Calculated properties

rVV10 predicts that C$_{26}$H$_{26}$S$_2$ in P$\bar{1}$ (at 3 GPa) (remark: doubtful: the cell isn't fully relaxed; without LO-TO splitting) has a top optical phonon of 3165 cm⁻¹.
PET-OMat-S (machine-learned potential) predicts that the barium silver indium silicide Ba$_2$Ag$_4$InSi$_3$ in P$\bar{4}$m2 has an energy of formation of -0.20 eV per atom.
DFT-r2SCAN predicts that the Mg-Ga compound Mg$_2$Ga in C2/m has a density of states within about 0.2 eV of the Fermi level of 0.321 states/eV per atom and an energy relative to the P-62c structure of 84.13 meV/atom.
DFT-r2SCAN predicts that the Sc-Pt-Ni-Al compound Sc$_4$PtNi$_2$Al in R$\bar{3}$m ((0001) biaxial strain, ε = -0.5%) has a density of states within about 0.2 eV of the Fermi level of 0.611 states/eV per atom, an energy relative to the unstrained cell of 0.513 meV/atom and a mean in-plane stress, positive in tension of -0.979 GPa.
DFT-r2SCAN gives the barium copper phosphide BaCu$_2$P$_2$ in P4/nmm (under biaxial strain of +3% in the (001) plane, other dimensions fixed) (remark: doubtful) an energy relative to the unstrained cell of 17.82 meV/atom.
DFT-r2SCAN gives the Ru-Pt-Pd-Ni compound Ru$_2$PtPdNi$_4$ in Pmm2 ((010) biaxial strain, ε = +1%) a longest distance from Ni to its first shell of neighbours of 2.703 Å and a strain normal to the (010) plane of -1.212 %.
DFT-HSE06 gives the Co-Pt-Cu compound CoPtCu$_6$ in P$\bar{6}$m2 (remark: without LO-TO splitting) a top optical phonon of 232 cm⁻¹.
SevenNet-l3i5 (machine-learned potential) gives AgBGaKO$_4$ in I$\bar{4}$ a shear modulus (Hill average) of 33.16 GPa, a Young's modulus (Hill average) of 90.60 GPa, an elastic constant C11 of 180.8 GPa, an elastic constant C12 of 67.48 GPa, an elastic constant C13 of 97.74 GPa and an elastic constant C33 of 131.6 GPa.